DFT results

DFT-r2SCAN run on Cs2CoCl4F2 (No. 139) (remark: doubtful: the run may have ended in a false, metastable or unconverged electronic or spin state) finished: net magnetic moment = 0.3 μB per atom
DFT-r2SCAN run on RbRhS2 (R-3m), on the lattice of KRhS2 finished: mean distance to the nearest neighbour = 2.580 Å, mean distance from the Rb site to its 6 nearest neighbours = 3.122 Å